Simulation summary

formula  symmetry  functional  average volume of lanthanum atoms by Bader partitioning [Å3]  average volume of nickel atoms by Bader partitioning [Å3]  average volume of rhodium atoms by Bader partitioning [Å3]  average volume of silicon atoms by Bader partitioning [Å3]
RhNi3La2Si4  P-4m2, tetragonal  DFT (r2SCAN)  19.6  14.6  19.5  15.3